Computed values

PBEsol ΔSCF on r²SCAN+rVV10 geometries gives a surface Si atom (bonded to 3 N, and to F of the adsorbate; 0.4 Å below the adsorbate-free surface's top heavy atom) beside reacted BF3 (split into BF2 (on N and Si) and F (on Si)) on pristine β-Si3N4(0001) (adsorbate coverage of 0.67 per nm²) (remark: its lab check passed, but had no case like this; the surface is metastable, as it has a lower form; other products may be lower) a binding energy E_b of the silicon 2p3/2 level with respect to the vacuum level of the surface without adsorbates (calibrated to one measured line) of 107.51 eV and a XPS chemical shift of Si 2p3/2 from the substrate component of 0.79 eV. HSE06 ΔSCF on r²SCAN+rVV10 geometries predicts that a surface Si atom (bonded to 3 Si, and to N of the adsorbate; 0.3 Å below the adsorbate-free surface's top heavy atom) beside reacted Ta(NtBu)(NEt2)3 (split into C12H29N3Ta (on Si) and C4H10N (on Si)) on bare (100)-oriented silicon surface with asymmetric dimers in a primitive (2×2) pattern (adsorbate coverage of 0.42 per nm²) (remark: its lab check passed, but had no case like this; other products may be lower) has a binding energy E_b of the silicon 2p3/2 level with respect to the vacuum level of the surface without adsorbates (calibrated to one measured line) of 105.07 eV and a XPS chemical shift of Si 2p3/2 from the substrate component of 0.78 eV.